- initially bare Cu(100), after adsorbing 3.9 O per nm², removal of one surface atom as Cu(g), 1.01 nm² cell: r²SCAN+rVV10 (remark: not checked against measurements; an upper bound) ΔE_removal at the most favorable site found, with any ligands drawn from the surface 4.82 eV
- Al(111) surface carrying 4.8 adsorbed iodine atoms per nm², with no termination before adsorption, removal of one surface atom as AlI3(g), cell area 0.83 nm²: rev-vdW-DF2//r²SCAN+rVV10 (remark: not checked against measurements; an upper bound) ΔE_removal at the most favorable site found, with any ligands drawn from the surface 1.88 eV
- clean RuAl(110) surface after uptake of 23.9 F atoms/nm², removal of one surface atom as RuF5(g), cell area 1.00 nm²: RPBE//r²SCAN+rVV10 (remark: not checked against measurements; a rebuilt layer, which a real surface needn't reach; an upper bound; r2SCAN+rVV10's magnetism here may be an artefact) ΔE_removal at the most favorable site found, with any ligands drawn from the surface 9.29 eV
- initially bare (0001) surface of α-Al2O3 after O → 2 Cl exchange at 7.3 O sites per nm², removal of one surface atom as AlCl3(g), cell area 1.37 nm²: rev-vdW-DF2//r²SCAN+rVV10 (remark: not checked against measurements; a rebuilt layer, which a real surface needn't reach; an upper bound) ΔE_removal at the most favorable site found, with any ligands drawn from the surface 1.24 eV